Calculated properties

r2SCAN gives HfTaRu2 in P4/mmm, no. 123 an unscreened Drude plasma energy of 5.02 eV, a lowest plasmon energy of 15.85 eV, a solar absorptivity of the opaque material of 46 %, a light transmittance τv of a 10 nm layer of 21 %, a bandwidth of hyperbolic dispersion of 0.00 eV and an average imaginary part of the interband relative permittivity (800–2500 nm) of 28.

r2SCAN gives ZnMo2O7 in P21 a hole effective mass at 18 degrees from the crystallographic a direction of 2.8 mₑ, a hole eff. mass (b direction) of 4.5 mₑ and a mh at 18° to the (001) plane normal of 15 mₑ.